DFT results

* CoFe3Pt2 (space group P3m1): PBEsol formation energy 0.07 eV per atom
* GeMgO3Zn (space group P3m1): PBE formation energy -1.52 eV per atom
* Li2BiCl5 (space group I4/m): PBE formation energy -1.38 eV per atom
* Fe4Ge7Sn (space group Amm2): PBE (remark: doubtful: it includes the strain energy of another functional's geometry) formation energy -0.03 eV per atom